Simulation summary

[r2SCAN+rVV10] a single Mo adatom on Mo(110) with Pt in a quarter of its top layer (remark: the added element's arrangement is assumed): nearest-neighbor Mo distance at the saddle point of the minimum-barrier hop = 2.20 Å, height above the topmost atom of the clean surface at the saddle point of the lowest-barrier hop = 1.78 Å, Bader partial charge at the lowest-barrier hop's transition state = 0.20 e, magnitude of the adatom's Hirshfeld spin moment at the transition state of the lowest-barrier hop = 0.00 Bohr magnetons